First-principles data

tetragonal PtRh4Au4 (I4/mmm)
functional: PET-OMat-S (machine-learned potential)
E_f: 0.15 eV/atom

orthorhombic NaPS3 (Immm)
functional: vdW-DF3-opt2
E_f: -0.62 eV/atom

tetragonal Zr2Nb2CN3 (P4mm)
functional: GGA-PBEsol
E_f: -1.40 eV/atom

rhombohedral KGaH (R-3m)
functional: GGA-PBEsol
E_f: -0.20 eV/atom